HSE06 gives Al on Hf's site in amorphous HfAl2O5 (mean over sites) (remark: this method failed its lab check; a learned potential made the glass; the carrier often lies away from the defect) a (0/-) CTL above the VBM of 1.25 eV and a (0/-) CTL below the CBM of 4.48 eV.
r2SCAN with HSE06's shift gives Al22.2Si7.8B6.2Sr2.7O61 glass (remark: a learned potential made the glass) a theoretical optical band gap E_g from the Tauc plot of 6.216 eV and an optical constant n at 633 nm of 1.616.
r2SCAN+rVV10 predicts that Si35.1Y2.2O40.7N21.9 glass (remark: a learned potential made the glass; this method failed its lab check; its conductivities tend to be low) has a κ_AF(100 K) of 0.431 W/m-K, a κ_AF(150 K) of 0.648 W/m-K, a κ_AF(200 K) of 0.809 W/m-K, a κ_AF(250 K) of 0.928 W/m-K, a κ_AF(400 K) of 1.14 W/m-K and a κ_AF(500 K) of 1.22 W/m-K.
r2SCAN with HSE06's shift gives amorphous B39Si37Ge24 oxide (remark: a learned potential made the glass) an optical constant n at 633 nm of 1.512.
r2SCAN predicts that Al28.2Si11.5O50N10.2 glass (remark: a learned potential made the glass) has a static dielectric constant ε_0 of 7.898.
r2SCAN+rVV10 gives gallium-arsenic-tellurium glass (17 at.% Ga, 50 at.% As and 33 at.% Te) (remark: a learned potential made the glass; this method failed its lab check; its conductivities tend to be low) a diffuson thermal conductivity (Allen-Feldman) at room temperature of 0.152 W/m-K and a thermal diffusivity at room temperature of 0.112 mm²/s.
r2SCAN predicts that Ti on Sn's site in amorphous ZnSnO3 (mean over sites) (remark: the same calculation in HSE06 failed its lab check; a learned potential made the glass) has a (+/0) CTL above the VBM of -0.14 eV.
r2SCAN+rVV10 predicts that In23.8Zn20.3O55.9 glass (remark: a learned potential made the glass) has a site-averaged In Born charge of 3.21 e, a site-averaged O Born charge of -2.14 e and a site-averaged Zn Born charge of 2.13 e.
r2SCAN+rVV10 gives amorphous As50Sb12Sn8Te30 (remark: a learned potential made the glass; this method failed its lab check; its conductivities tend to be low) a κ_AF(100 K) of 0.142 W/m-K, a κ_AF(150 K) of 0.148 W/m-K, a κ_AF(200 K) of 0.151 W/m-K, a κ_AF(250 K) of 0.152 W/m-K, a κ_AF(400 K) of 0.153 W/m-K and a κ_AF(500 K) of 0.153 W/m-K.
r2SCAN+rVV10 gives Ga22.6Sn10.8Hf3.7O62.9 glass (remark: a learned potential made the glass; this method failed its lab check; its conductivities tend to be low) a diffuson thermal conductivity (Allen-Feldman) at room temperature of 0.845 W/m-K and a thermal diffusivity at room temperature of 0.331 mm²/s.
r2SCAN+rVV10 predicts that Si22.5Mg16.3O61.2 glass (remark: a learned potential made the glass) has an electronic dielectric constant of 2.50 and a static dielectric constant ε_0 of 6.56.
r2SCAN+rVV10 predicts that Na15.6Al14.2Si9.2Mg6.9O54.2 glass (remark: a learned potential made the glass; this method failed its lab check; its conductivities tend to be low) has a diffuson thermal conductivity (Allen-Feldman) at room temperature of 0.936 W/m-K and a thermal diffusivity at room temperature of 0.427 mm²/s.